Within r²SCAN+U shifted to the HSE06 gap, W2(PO4)3 (space group P21/c) is found to have a refractive index extrapolated to infinite wavelength of 1.91, a clamped-ion dielectric permittivity ε(∞) of 3.63, a n(589 nm) of 1.96, a Δn(λ → ∞) of 0.068, a birefringence value (Δn) at λ = 589 nm of 0.079 and a threshold energy for direct absorption of 1 per micrometer of 1.45 eV. Within r2SCAN, MgNbNiIr (space group F-43m) is found to have an imaginary dielectric function ε_2 (interband only) at 3 eV of 23 and an imaginary dielectric function ε_2 (interband only) at 5 eV of 9.1. Within r2SCAN, Ni2Pd6Zn (space group Fmmm) is found to have a Ni-3d N(E_F) per eV per Ni atom of 1.52, a Pd-4d N(E_F) per eV per Pd atom of 0.51 and a Zn-3d N(E_F) per eV per Zn atom of 0.014. Within r²SCAN+rVV10, AuSbSe (space group Pmn21) is found to have a 5d orbital population per Au atom (occupied states) of 9.5, a normalized first moment of the occupied Au 5d projected density of states about E_F of -5.10 eV, a 5s orbital population per Sb atom (occupied states) of 1.8, a normalized first moment of the occupied Sb 5s projected density of states about E_F of -9.46 eV, a 5p orbital population per Sb atom (occupied states) of 3.0 and a normalized first moment of the occupied Sb 5p projected density of states about E_F of -3.86 eV. Within r²SCAN+rVV10 shifted to the HSE06 gap, RbBaAs3 (space group C2/m) is found to have a refractive index extrapolated to infinite wavelength of 2.82, a clamped-ion dielectric permittivity ε(∞) of 7.95, a n(589 nm) of 2.98, a Δn(λ → ∞) of 0.397, a birefringence value (Δn) at λ = 589 nm of 0.538 and a threshold energy for direct absorption of 1 per micrometer of 1.02 eV. Within r²SCAN+rVV10, BaAuAs2 (space group Cmcm) is found to have an absorptive part ε_2 of the interband dielectric function averaged from 800 to 2500 nm of 14. HoRhGe (space group Pnma) was studied in r2SCAN, where its Ho-5d N(E_F) per eV per Ho atom equals 0.40, its Rh-4d N(E_F) per eV per Rh atom equals 0.37, its Ge-4s N(E_F) per eV per Ge atom equals 0.024 and its Ge-4p N(E_F) per eV per Ge atom equals 0.29. Within r²SCAN+rVV10, AgCuGa2Te2Se2 (space group C2) is found to have a zz component of the Te electric-field-gradient tensor in its principal axis system of -27.6 ×10²¹ V/m², an EFG asymmetry (Te) of 0.88, a zz component of the Se electric-field-gradient tensor in its principal axis system of -18.8 ×10²¹ V/m² and an EFG asymmetry (Se) of 0.64.